Calculated properties

compound, symmetry, functional, elastic constant C44 [GPa], Hill-averaged Poisson ratio, isotropic aggregate VP [km/s], transverse sound velocity vt of the polycrystalline aggregate [km/s], θD^el [K]
cadmium scandium bismuth oxide (Cd₂ScBiO₆), "R3, rhombohedral", MACE-MPA-0 (machine-learned potential), 57.16, 0.325, 5.493, 2.800, 392.4